First-principles data

Compound, Symmetry, Case, Method, Remark, "Distance from the Zn atom to its nearest neighbour, Si (charge +2) [Å]", "Distance from the Zn atom to its nearest neighbour, Si (charge 0) [Å]"
β-MoSi2, P6222, Zn in an interstitial position, HSE06, this charge state isn't settled, 2.14, 2.14